First-principles data

Q: What does r2SCAN+rVV10 give for C16H20O (space group P2_1)?
A: The average net Bader charge per C atom is 0.01 e, the average net Bader charge per H atom is 0.05 e and the average net Bader charge per O atom is -1.19 e.

Q: What does r²SCAN give for LaMg8Ag4 (space group I4/mmm)?
A: The average net Bader charge per La atom is 1.11 e, the average net Bader charge per Mg atom is 1.14 e and the average net Bader charge per Ag atom is -2.49 e.